Simulation summary

With GGA-PBE, we obtain for ZrHfN2 in Pmmn, no. 59 an electronic DOS in a window of about ±0.4 eV centered on the Fermi energy of 0.249 states/eV per atom.

With r²SCAN, we obtain for VMoS4 in P-3m1, no. 164 an electronic DOS in a window of about ±0.4 eV centered on the Fermi energy of 0.149 states/eV per atom, a spin polarization P close to the Fermi level of -34.18 % and a max. atomic spin moment ms of 0.841 μ_B.

Calculations on Au8Ca3 in Im-3m, no. 229 (at 4.5 GPa) with GGA-PBEsol yield an electronic DOS in a window of about ±0.4 eV centered on the Fermi energy of 0.410 states/eV per atom.

With r²SCAN, we obtain for Sn4RuMg in I4/mcm, no. 140 (+2.4% biaxial strain in the (001) plane, other dimensions held) (remark: doubtful) an electronic DOS in a window of about ±0.4 eV centered on the Fermi energy of 0.255 states/eV per atom.

With r²SCAN, we obtain for PdPtFe2 in Pmm2, no. 25 an electronic DOS in a window of about ±0.4 eV centered on the Fermi energy of 0.632 states/eV per atom, a spin polarization P close to the Fermi level of -54.18 % and a max. atomic spin moment ms of 3.265 μ_B.

Calculations on Mo2Nb2SSe7 in P3m1, no. 156 (+0.8% uniaxial strain along [1-100]) with LDA yield an electronic DOS in a window of about ±0.4 eV centered on the Fermi energy of 0.384 states/eV per atom.

With PW91, we obtain for Si6CGe5 in P3m1, no. 156 (at 4 GPa) an electronic DOS in a window of about ±0.4 eV centered on the Fermi energy of 0.084 states/eV per atom.

Calculations on Te in Pm-3m, no. 221 (started as Pm-3m) with LDA yield an electronic DOS in a window of about ±0.4 eV centered on the Fermi energy of 0.571 states/eV per atom.